The reaction OH* + NH3 → NH2* + H2O (surface group's replacement) on α-cristobalite SiO2(101) with 4.9 single silanols per nm² (1.63 nm² cell) was studied in HSE06-D3(BJ)//r²SCAN+rVV10 with a ωB97M-V cluster correction (remark: not checked against measurements; a higher saddle may lie on the way), where its Ea (from the adsorbed state) equals 1.80 eV, its transition-state energy relative to the separated reactants equals 1.10 eV and its transition-state energy relative to the adsorbed products equals 1.36 eV.